* hydroxylated monoclinic HfO2(001), with 7.6 bridging OH per nm², surface Hf atom (bonded to 8 O; 4.2 Å below the adsorbate-free surface's top heavy atom) beside reacted F2 (split into 2 × F (on Hf)), coverage 0.95 per nm²: r2SCAN ΔSCF on r2SCAN+rVV10 geometries (remark: its lab check passed, but had no case like this; its calibration, in a metal, may not carry over; other products may be lower; less sure for a transition metal in a compound) Hf 4f7/2 BE (vs. E_vac of the adsorbate-free surface, one-point calibration to experiment) 21.63 eV